Simulation summary

- Hf3VZn8 (space group Cm), gallium-on-zinc substitution (site 2 of 4), 1 out of 24: DFT (r2SCAN) substitutional energy -0.33 eV
- Mn4RhCo3 (space group I4/mmm), (100) surface, 6.1 Å film: r2SCAN+rVV10 E_vac − E_F 4.44 eV
- V5Al3 (space group I4/mmm), (100) surface, 3.7 Å film: DFT-PBEsol theoretical band gap E_g 0.00 eV
- CsRbPdH4 (space group P-4n2): SCAN (remark: doubtful: it includes the strain energy of another functional's geometry) mixing enthalpy with respect to P42/mnm Cs2PdH4 and P42/mnm Rb2PdH4 7.250 meV per atom
- Ba2Au5Sb2As (space group P-4m2): PET-OMat-S (machine-learned potential) ΔH_f -0.49 eV/atom
- VMoNbS6, neutral sulfur vacancy (next to 2 Mo and 1 V) in a sheet, 27-site supercell: DFT (r2SCAN) E_vac − E_F 5.85 eV
- BaScSi (space group P4/nmm): DFT (r2SCAN) N(E) within ~0.4 eV of E_F 0.776 states/eV per atom
- ordered Cs0.5Rb0.5CdSb0.75As0.25 (space group I4mm): DFT (r2SCAN) v_t (polycrystal) 1.408 km s⁻¹, Debye temperature (elastic) 142.9 K
- LaY2IrO7 (space group Cmcm): DFT (r2SCAN) (remark: doubtful: the cell and its end members may not have kept one structure) mixing enthalpy with respect to Cmcm La3IrO7 and Cmcm Y3IrO7 -27.27 meV per atom
- CuGePSe(11-20) slab (space group R3m), slab thickness = 13.4 Å: DFT (LDA) E_vac − E_F 4.89 eV
- CaBi2O4(010) slab (space group Fdd2), slab thickness = 6.0 Å: DFT (r2SCAN) ionisation energy 5.52 eV
- Pt6Pd2Cu (space group P-6m2), iridium-on-platinum substitution (next to 3 Pd and 9 Pt), 16.7% Ir doping: r2SCAN+D3(BJ)+SOC N(E) within ~0.4 eV of E_F 1.145 states/eV per atom
- Ti3Cu2Ga (space group P4/mmm): PET-OMat-S (machine-learned potential) ΔH_f -0.20 eV/atom
- YPt2In(010) slab (space group P2_1/m), slab thickness = 6.5 Å: SOGGA theoretical band gap E_g 0.00 eV
- Nb5MoSi2 (space group P-4m2): DFT-PBEsol cell volume per atom 15.8 Å³/atom
- SrTiIr(100) slab (space group P4/nmm), slab thickness = 6.4 Å: DFT-PBEsol E_vac − E_F 3.32 eV
- Sr3Ir4Sn4 (space group I-42m), neutral tin vacancy, 33 atoms per supercell, pure elements as reference: DFT (r2SCAN) defect formation enthalpy ΔH_f 2.98 eV
- ordered W0.8Mo0.2S2 (space group R3m), neutral sulfur vacancy (site 6 of 10), 45-site supercell: r2SCAN0 (remark: doubtful) theoretical largest eigenvalue gap in the neighborhood of the Fermi level 1.304 eV
- IrIn(010) slab (space group C2/m), slab thickness = 8.9 Å: DFT (r2SCAN) E_vac − E_F 4.67 eV
- Fe10CoNi (space group P-1): SevenNet-0 (machine-learned potential) cell volume per atom 11.6 Å³/atom
- CdZn5O6 (space group C222), neutral O vacancy (next to 1 Cd and 3 Zn), 24-atom cell, from the pure elements: DFT-PBEsol defect formation enthalpy ΔH_f 3.21 eV
- YGe2NbO6 (space group Amm2), (010) surface, 9.3 Å film: DFT (r2SCAN) γ_surf 0.63 J/m²
- ordered InP0.5As0.5 (space group P3m1), neutral arsenic vacancy (site 1 of 4), 48-site supercell: DFT (r2SCAN) mean radial displacement of the defect's first coordination shell (positive outward) -0.362 Å, largest displacement magnitude among host-lattice atoms 0.403 Å
- NiNb2S6 (space group C2/m), neutral nickel interstitial, 27 atoms per supercell, pure elements as reference: MACE-MPA-0 (machine-learned potential) (remark: doubtful: it includes the strain energy of another functional's geometry) defect formation enthalpy ΔH_f -0.36 eV
- SrNi6P2 (space group P4/mmm), neutral nickel-on-phosphorus antisite, 36-site supercell: DFT (r2SCAN) mean radial displacement of the defect's first coordination shell (positive outward) -0.133 Å, largest displacement magnitude among host-lattice atoms 0.406 Å
- marcasite-type ruthenium dinitride(001) slab, slab thickness = 4.0 Å: WC E_vac − E_F 3.69 eV
- Au4Hf2ZrSn4 (space group Fmm2), zinc-on-tin substitution (site 1 of 2), 1 out of 12: DD-r2SCANH theoretical largest eigenvalue gap in the neighborhood of the Fermi level 0.262 eV
- TaNb2Al (space group P4/mmm): r2SCAN+SOC (remark: doubtful) mean carrier speed at the Fermi energy 3.322 10⁵ m/s
- GaAl6Sb7 (space group R3m), neutral Sb vacancy (site 7 of 7), 42-atom cell: hybrid DFT (HSE06) theoretical HOMO-LUMO energy gap ΔE_HL 0.000 eV
- WMo3S3Te5 (space group Pm), neutral S-on-Te antisite (site 2 of 5), 24-atom cell: r2SCAN+rVV10 theoretical largest eigenvalue gap in the neighborhood of the Fermi level 0.617 eV, theoretical HOMO-LUMO energy gap ΔE_HL 0.617 eV
- BaCoTe2O8 (space group C2/m): DFT-PBEsol (remark: without LO-TO splitting) maximum zone-center phonon frequency (no LO-TO splitting) 773 cm^-1
- covellite copper(II) sulfide, neutral copper vacancy (3-fold site), supercell size: 36 atoms, chemical potential limit: S-rich: DFT-PBEsol defect formation enthalpy ΔH_f 0.30 eV